We ran HSE06 on Li$_{\mathrm{i}}$ in YAG (Y$_{3}$Al$_{5}$O$_{12}$) and found that its distance from the Li atom to its nearest neighbour, O (charge +1) is 1.80 Å and its distance from the Li atom to its nearest neighbour, O (charge 0) is 1.80 Å.